With r2SCAN+rVV10, we obtain for lithium zinc tin telluride (Li2ZnSnTe4) in #121 a heat of formation of -0.63 eV/atom.
With HSE06, we obtain for CaCrO3 in Pnma a heat of formation of -2.43 eV/atom.
With r2SCAN+rVV10, we obtain for zinc vanadium oxide (Zn2VO4) in #91 an atomic volume of 10.5 Å3/atom.
Calculations on molybdenum boride (Mo5B6) in #65 with r2SCAN yield a heat of formation of -0.46 eV/atom.
With HSE06, we obtain for half-Heusler ZrPdGe in F-43m an atomic volume of 19.1 Å3/atom.
With a photovoltaic cell's simulation (drift-diffusion, with HSE06's gap and AMSET on r2SCAN's bands), we obtain for ordered InSb0.5P0.5 in #122 a η_cell under solar irradiation of 4.5 %, a FF (solar illumination) of 52 %, a short-circuit current per unit incident power under solar illumination of 445 mA/W and a Voc under sunlight of 0.19 V.
Calculations on a (010)-oriented surface of Sr-Pd-In compound SrPdIn3 in #62 with r2SCAN yield an E_surf of 0.76 J/m^2.
With HSE06, we obtain for manganese titanium oxide (Mn2Ti3O8) in #166 a net magnetization of 0.00 μ_B/atom.